{"compound": "Sc2Ti2Ge2N", "space_group": "I4/mmm", "method": "r2SCAN", "average Bader volume of Sc [Å³]": 11.9, "average Bader volume of Ti [Å³]": 10.3, "average Bader volume of Ge [Å³]": 29.6, "average Bader volume of N [Å³]": 11.6}
{"compound": "C26H28CoF2N4O10", "space_group": "P-1", "method": "r²SCAN+rVV10", "average Bader volume of N [Å³]": 14.4, "average Bader volume of H [Å³]": 4.4, "average Bader volume of Co [Å³]": 9.2, "average Bader volume of C [Å³]": 9.4, "average Bader volume of O [Å³]": 17.0, "average Bader volume of F [Å³]": 14.5}
{"compound": "CaTi2Sb2O", "space_group": "P4/mmm", "method": "r2SCAN", "average Bader volume of Ca [Å³]": 15.8, "average Bader volume of Ti [Å³]": 10.7, "average Bader volume of Sb [Å³]": 38.9, "average Bader volume of O [Å³]": 12.6}
{"compound": "Y2K2Sb2S9", "space_group": "Pba2", "method": "r2SCAN", "average Bader volume of K [Å³]": 20.6, "average Bader volume of Y [Å³]": 14.4, "average Bader volume of Sb [Å³]": 21.1, "average Bader volume of S [Å³]": 28.5}
{"compound": "Sn4Ga3AuSr2", "space_group": "P-4m2", "method": "r2SCAN", "average Bader volume of Sr [Å³]": 21.4, "average Bader volume of Au [Å³]": 28.9, "average Bader volume of Ga [Å³]": 23.0, "average Bader volume of Sn [Å³]": 29.8}
{"compound": "BeHoKF6", "space_group": "P2_1/m", "method": "r2SCAN", "average Bader volume of K [Å³]": 18.9, "average Bader volume of Ho [Å³]": 12.0, "average Bader volume of Be [Å³]": 1.3, "average Bader volume of F [Å³]": 14.0}
{"compound": "AlPd3Ca2", "space_group": "R-3m", "method": "r2SCAN", "average Bader volume of Ca [Å³]": 13.5, "average Bader volume of Pd [Å³]": 24.9, "average Bader volume of Al [Å³]": 11.2}
{"compound": "Ag2PO4", "space_group": "Fddd", "method": "r2SCAN", "average Bader volume of Ag [Å³]": 16.9, "average Bader volume of P [Å³]": 2.9, "average Bader volume of O [Å³]": 13.3}
{"compound": "U3CeO8", "space_group": "Cmmm", "method": "r²SCAN+U", "average Bader volume of Ce [Å³]": 16.5, "average Bader volume of U [Å³]": 15.7, "average Bader volume of O [Å³]": 12.6}
{"compound": "VMgF5", "space_group": "P2_1/c", "method": "r²SCAN+U", "average Bader volume of Mg [Å³]": 4.7, "average Bader volume of V [Å³]": 7.9, "average Bader volume of F [Å³]": 14.4}
{"compound": "IrAc2Cs2O7", "space_group": "R-3c", "method": "r2SCAN", "average Bader volume of Cs [Å³]": 28.4, "average Bader volume of Ac [Å³]": 22.2, "average Bader volume of Ir [Å³]": 10.5, "average Bader volume of O [Å³]": 14.2}
{"compound": "YTl2NaCl6", "space_group": "P2_1/c", "method": "r²SCAN+rVV10", "average Bader volume of Na [Å³]": 8.8, "average Bader volume of Tl [Å³]": 31.4, "average Bader volume of Y [Å³]": 13.7, "average Bader volume of Cl [Å³]": 32.4}